Computed values

When As$_{2}$Te$_{2}$Se (space group P2$_{1}$) is calculated with r2SCAN+rVV10, the total magnetic moment per atom is 0.00 μB/atom.
When the (110) surface of ScIrSe3 (space group Pna21) is calculated with r2SCAN+rVV10, the surface energy γ is 0.83 J/m2.
We ran Eliashberg theory (on r2SCAN's linear response, with PBEsol's spin-orbit correction) on Nb3W (space group P4/mmm) (spin-orbit: if heavy) and found that its ξ$_{0}$ (clean limit, r2SCAN + any SOC correction) is 32 nm, its relative width of the superconducting gap distribution on the Fermi surface in r2SCAN, with any spin-orbit coupling correction is 43 % and its λ⟨ω²⟩ (r2SCAN, with any SOC correction) is 312 meV².
When Mg2HgCdS4 (space group Pmn21) is calculated with hybrid DFT (HSE06), the computed bandgap energy is 2.69 eV.